- protonolysis reaction Nb(CH₃O)₂Cl₃(g) + CH₃OH(g) → Nb(CH₃O)₃Cl₂(g) + HCl(g): ωB97X-D3(BJ) length of the newly formed Nb–O bond in the first product 1.85 Å, Mayer bond order of the new Nb-O bond in the first product 1.05, Nb Hirshfeld charge (first product) 0.89 e, H-Cl bond length in the second product (bond formed by the reaction) 1.28 Å, Mayer bond index for the H-Cl bond formed in the second product 0.99
- reactant-side complex (gas-phase protolysis, Nb(CH₃O)₅ + HCOOH → Nb(CH₃O)₄(HCOO) + CH₃OH), calculated as a singlet: ωB97X-D3(BJ) Nb–O separation for the bond that undergoes scission in the reaction 1.99 Å, MBO of the Nb–O bond that breaks in the reaction 0.72, H–O separation for the bond that undergoes scission in the reaction 1.01 Å, MBO of the H–O bond that breaks in the reaction 0.88, r_Nb–O (bond formed during the reaction) 4.01 Å, Nb-O Mayer bond order (bond formed by the reaction) 0.00